## Ge2BiSbS5 in #8
mBJ results
effective mass of electrons: 0.30 m_e

## MoN (molybdenum mononitride) in #194, (11-20) surface plane, 7.0 Å thick film
LDA results
surface energy: 2.92 J/m2

## In4Te3 in R-3m, Pb substituting for In (next to 6 Te), 1 in 16
r²SCAN results
lattice parameter a: 4.387 Å
unit-cell parameter c: 39.16 Å
average distance from the impurity site to the 6 nearest atoms: 3.223 Å
per-atom volume change ΔV/V_0: 1.285 %

## AlTaO4 in C2/m, (110) surface, 10.9 Å film
PBE results
VBM depth below vacuum: 6.99 eV

## ordered In0.5Ga0.5As in #156, neutral interstitial arsenic (As_i), 36-atom supercell, elemental reference states
PET-OMat-S+D3(BJ) (machine-learned potential) results
ΔE_f: 2.08 eV

## tetragonal tungsten disilicide
PBE results
lattice parameter a: 3.231 Å
unit-cell parameter c: 7.878 Å
mass density: 9.692 g cm⁻³
mean NN distance: 2.616 Å
smallest interatomic separation: 2.609 Å
experiment: a = 3.212, c = 7.88 Å (tetragonal), density = 9.75 g/cm³ (MoSi2 type (C11b), X-ray density)

## Pt (platinum) in #225
LDA (VWN) results
computed band gap: 0.00 eV
experiment: band gap = 0 eV (a metal, no gap)

## InAlO3 in #8
PBE results
volume per atom: 11.6 A^3/atom

## AlBNP in #156, neutral interstitial hydrogen atom (H_i), 36-atom supercell, elemental reference states
LDA results
remark: doubtful: it includes the strain energy of another functional's geometry
ΔE_f: -0.73 eV

## MnP-type platinum silicide, (001) surface plane, 11.9 Å thick film
PBE results
density of electronic states g(E) within roughly 0.2 eV on either side of the Fermi level: 0.316 states/eV per atom

## rock-salt TiN in Fm-3m
LDA results
isotropic Poisson ratio (VRH): 0.224
longitudinal wave velocity of the polycrystalline aggregate: 10.39 km s⁻¹
polycrystalline transverse sound velocity: 6.197 km s⁻¹
Debye temperature (elastic): 979.1 K
experiment: Poisson's ratio = 0.25, longitudinal speed of sound = 9.4 km/s (Brillouin scattering), transverse speed of sound = 5.72 km/s (Brillouin scattering), Debye temperature = 636 K (B1, calorimetric, computed per mole of metal atoms, not per mole of all atoms, low-temperature specific heat)

## Al3GaP2As2 in R3m
GFN1-xTB (tight binding) results
frequency of the highest optical mode at Γ in the computed cell: 426.9 1/cm

## NaTl-type LiZn in Fd-3m, (111) surface, 3.5 Å film
LDA results
electron work function: 3.98 eV

## ordered Sn0.5Ge0.5O2 in #14, (010) surface plane, 7.4 Å thick film
PBEsol results
conduction band minimum below the vacuum level: 6.39 eV

## MgZnHF3 in Cmcm, (110) surface, 9.0 Å film
PBE results
conduction band minimum below the vacuum level: 2.02 eV

## Ru (ruthenium), (0001) surface slab, roughly 13 Å in thickness, outermost Ru sites occupied by Pd
LDA results
electron work function: 5.42 eV

## Y3Sc2AlN6 in P3m1
PBE results
lattice parameter a: 3.300 Å
unit-cell parameter c: 16.05 Å

## Re2MoO9 in #65
PBE results
computed band gap: 0.00 eV

## ordered Hf0.75Zr0.25N in #166
PET-MAD-S 1.6 (machine-learned potential) results
modulus of rigidity (Hill average): 130.5 GPa
VRH-averaged elastic modulus E: 327.4 GPa
elastic tensor component C11: 386.5 GPa
elastic tensor component C12: 118.6 GPa
elastic tensor component C13: 161.7 GPa
elastic tensor component C33: 343.3 GPa

## ordered W0.5Mo0.5N in #156
PBEsol results
lowest zone-center optical phonon frequency (negative if imaginary): 92.96 1/cm

## cubic aluminum phosphide, (110) surface plane, 5.8 Å thick film
PW91 results
remark: doubtful: it includes the strain energy of another functional's geometry
surface energy: 1.00 J/m2

## δ-tungsten mononitride in #187, molybdenum substitutional on tungsten (Mo_W), x_Mo = 12.5%
LDA results
density of electronic states g(E) within roughly 0.4 eV on either side of the Fermi level: 0.500 states/eV per atom

## ordered W0.25Mo0.75Te2 in #6, selenium substitutional on tellurium (Se_Te) (site 1 of 8), 1 of 16 replaced
r2SCAN+D3(BJ) results
density of electronic states g(E) within roughly 0.4 eV on either side of the Fermi level: 0.273 states/eV per atom

## NiSn in #62, (010) surface plane, 9.5 Å thick film
PBEsol results
mean NN distance: 2.524 Å
distance between the top and bottom atomic planes of the slab: 7.750 Å
smallest interatomic separation: 2.498 Å